Simulation summary

| Crystal | Space group | Method | Remark | Result |
|---|---|---|---|---|
| LuIn₇P₈S₃₂ | I-4 | r2SCAN+rVV10 | - | density 3.22 g/cm3; formation energy with respect to competing phases 27 meV/atom; cohesive energy E_c 3.67 eV per atom |
| InSeCl | R3m | r2SCAN | - | electron effective mass m* 0.49 m_e |
| B₄P₄N₄Se₃ | Cm | r2SCAN | - | E_form -0.76 eV per atom |
| ScI₃ | P6₃/mmc | r2SCAN+D4 | - | electron effective mass m* 1.04 m_e |
| KBi₃O₆ | R3 | HSE06 | - | calculated bandgap energy 1.71 eV |
| Mg(BF4)F | Cmc21 | r2SCAN+rVV10 | - | volume 13.3 Å3/atom |
| LuPd3 | Pm-3m | phonons alone in r2SCAN, at 300 K | - | electron λ_mfp (300 K, r2SCAN) 21.4 nm |
| Rb2Sr2W3O12 | C2 | r2SCAN | - | static ε_r 6.6 |
| Li₂(NH₃)CN₂ | P1 | r2SCAN+D4 | - | volume 10.6 Å3/atom |
| Ge₃Br₂Cl₄ | P-1 | r2SCAN | - | optical dielectric constant 4.37 |
| LaHO | F-43m | r2SCAN | - | E_form -2.40 eV per atom |
| C14 YRu₂ | - | PBE | - | volume 17.9 Å3/atom |
| AgGaGeSe4 | I-4 | r2SCAN+rVV10 | - | E_form -0.44 eV per atom |
| Cs₂PdCl₅ | P4/mmm | r2SCAN+rVV10 | - | density 3.57 g/cm3; formation energy with respect to competing phases -12 meV/atom; cohesive energy E_c 3.18 eV per atom; DOS at the Fermi level 0.06 per eV per atom |
| Ca3Cd4 | I4/mmm | PBE | - | calculated bandgap energy 0.00 eV |
| CsBi₅Te₈ | C2/m | r2SCAN+rVV10 | - | E_form -0.39 eV per atom |
| KNa4Cl5 | P63/mmc | HSE06 | - | calculated E_g^dir 6.48 eV |
| NaLiZnO₂ | P3m1 | r2SCAN | - | volume 10.7 Å3/atom |
| B₂O₃ | P3₂ | r2SCAN | - | optical dielectric constant 2.94; lowest optic-mode frequency ω_opt,min 170 1/cm; ω_max(Γ) with LO–TO splitting 1417 1/cm; wavenumber span over which the real part of the dielectric function ε_1 is negative, within 770 to 1250 cm⁻¹ 162 1/cm |
| RbNi₃HgS₂ | R-3m | r2SCAN | the magnetic order is undecided | maximum magnetic moment on an individual atom 0.07 μB; saturation magnetic polarisation J_s 0.00 T; absolute spin polarisation at the Fermi level 0.0 %; FM stabilisation energy against the most favourable competing order -1 meV per magnetic atom |
| SrNi₂Sb₂ | I4/mmm | r2SCAN | - | E_form -0.56 eV per atom |
| TiBr₂Cl₄ | P1 | r2SCAN+rVV10 | - | calculated Kane parameter E_p for the transition across the lowest direct bandgap 1.72 eV |
| ZnNiF₆ | R-3 | r2SCAN | - | volume 11.1 Å3/atom |
| Pb₂GeBr₆ | P-31m | rev-vdW-DF2 | - | E_form -0.79 eV per atom |
| LaLu5RhAg3 | P4mm | r2SCAN | - | volume 23.6 Å3/atom |
| PbSb₂O₄ | C2/m | r2SCAN+rVV10 | - | hole effective mass in the heaviest direction 3.51 m_e; separation ΔE between the top valence band and the next lower band at the hole band edge 0.22 eV; smallest vertical gap to the next band up among states near the conduction band edge 0.24 eV; minimum energy spacing between the highest and second-highest valence bands near the band edge 0.02 eV |
| YGeS | P4/nmm | r2SCAN+rVV10 | - | net magnetic moment μ 0.00 μB/atom |
| Na₂RhSb | F-43m | r2SCAN, for the best-conducting or the mean polarisation | - | lowest plasmon excitation energy (polarization-averaged or polarized along the best-conducting direction) 2.47 eV |
| BaCdSbP | P4/nmm | r2SCAN+rVV10 | - | planar-surface α_s 55 %; plasmonic figure of merit −ε′/ε″ at 633 nm 0.00; power reflection coefficient at 633 nm 26 % |
| Y₂MgTe₂ | P4/nmm | PBEsol | - | density 5.70 g/cm3; DOS at the Fermi level 0.44 per eV per atom |
| SrSb₂S₂ | C2/m | r2SCAN | - | E_form -0.97 eV per atom |
| K2Pb2O3 | I213 | HSE06 | - | calculated E_g^dir 2.45 eV |